Computed values

## CuC2N2S2 (P-1)
PBEsol+DMFT results
largest long-lived d-shell local moment in the paramagnetic state: 0.042 μ_B
largest instantaneous d-electron local moment: 0.428 μ_B
mass enhancement m*/m: 1.010

## ZnGaAsS (R3m, no. 160)
HSE results
formation energy per atom: -0.67 eV atom⁻¹

## NaCaLuH6 (P-6)
r²SCAN results
effective mass of electrons: 1.03 m_e

## Ir4Ni (R-3m, no. 166)
HSE results
formation energy per atom: 0.05 eV atom⁻¹

## MgTlInCl4 (Cm)
r²SCAN results
effective mass of electrons: 0.78 m_e

## Li3CeBi2 (P-3m1, no. 164)
r²SCAN results
formation energy per atom: -0.85 eV atom⁻¹

## Ga2NP (R3m, no. 160), -2% uniaxial strain along [1-100]
GGA-PBEsol results
density of states within about 0.2 eV of the Fermi energy: 0.076 states/eV per atom
intraband plasma frequency ωp (isotropic average): 1.736 eV
direction-averaged ρλ: 82.19 10⁻¹⁶ Ω m²
strain energy Es: 2.722 meV atom⁻¹
uniaxial stress (tension positive): -2.851 GPa

## Ca3SeC3 (P-6m2, no. 187), -0.75% uniaxial strain along [0001]
B3LYP results
calculated band gap: 2.44 eV

## Cs2PtI2Br2 (Pmm2, no. 25)
LAK results
formation energy per atom: -1.42 eV atom⁻¹

## BaSrSc2Te6 (Cm, no. 8)
optB88-vdW results
remark: doubtful
effective mass of electrons: 0.84 m_e

## TaNbSb2O10 (Amm2, no. 38)
HSE results
bulk elastic modulus: 87 GPa

## AuGaTe2 (I-42d, no. 122), on the lattice of AuAlTe2
PBEsol+SOC results
remark: doubtful: the gap is so narrow that the bands may be crossed or inverted
calculated minimum direct band gap: 0.043 eV

## La2AuZnSi2 (P-6m2, no. 187)
r²SCAN results
calculated band gap: 0.00 eV

## HfZrSn2S8 (C2/m, no. 12)
r²SCAN+D3(BJ) results
ρ: 4.601 g/cm³
nearest-neighbor distance averaged over all atoms: 2.545 Å
unit cell dimension a: 11.83 Å
lattice parameter b: 7.289 Å
lattice constant c: 8.606 Å
interaxial angle β in the conventional cell: 132.0 °

## SnSi3C6 (Cm), at 10 GPa
PET-OMat-S (machine-learned potential) results
lowest zone-center optical phonon frequency (negative if imaginary): 116.7 cm⁻¹

## BaCu2Si (Pmmn, no. 59), on the lattice of BaNi2Si
GGA-PBEsol results
room-temperature resistivity: 37.1 μΩ cm

## Ba2AuP (Fm-3m, no. 225), -0.75% biaxial strain in the (111) plane
PBEsol+D3 results
strain energy Es: 0.846 meV atom⁻¹
average in-plane stress (tensile positive): -0.624 GPa

## Ba2MgO3 (Immm)
HSE results
calculated band gap: 3.41 eV

## BaAuIn3 (I4mm, no. 107)
optPBE-vdW results
formation energy per atom: -0.51 eV atom⁻¹

## SiSbH (P3m1, no. 156)
r²SCAN+D3(BJ) results
effective mass of electrons: 0.26 m_e

## PtAg (P-6m2, no. 187)
r²SCAN results
volume per atom: 16.1 Å3/atom

## GaIn4As3Sb2 (R3m)
r²SCAN results
volume per atom: 29.9 Å3/atom

## Pd3Al2 (I4/mmm, no. 139)
DFT-LDA results
volume per atom: 13.8 Å3/atom

## ZnY2Sc (P4/mmm)
PET-MAD-S 1.6 (machine-learned potential) results
stiffness matrix element C44: 41.89 GPa
νH: 0.267
longitudinal sound velocity vl (polycrystalline): 4.293 km/s
transverse elastic wave velocity in the polycrystal: 2.420 km/s
Debye temperature derived from elastic moduli: 270.5 K